| Compound | Space group | Case | Functional | Remark | Calculated band gap Eg [eV] |
|---|---|---|---|---|---|
| FeSi5 | I4/mcm, #140 | -1% biaxial strain in the (001) plane | GGA-PBEsol | - | 0.00 |
| CdB2Te4 | I422, #97 | on the lattice of PbB2Te4 | HSE06 hybrid DFT | - | 0.00 |
| CrPd9Au2 | I4/mmm, #139 | - | GGA-PBEsol | - | 0.00 |
| CSc2 | P-3m1 | - | LAK | - | 0.00 |
| Y3Cu2Pd2Ga4 | Cm | +4.5% biaxial strain in the (001) plane | r2SCAN meta-GGA | - | 0.00 |
| CaY2O4 | Fd-3m, #227 | - | HSE06 hybrid DFT | - | 5.81 |
| monoclinic InTaO4 | - | +1% biaxial strain in the (001) plane, other dimensions held | HSE06 hybrid DFT | - | 5.17 |
| Ni3PO7 | R3m, #160 | - | GGA-PBEsol | not the ground state; doubtful | 0.00 |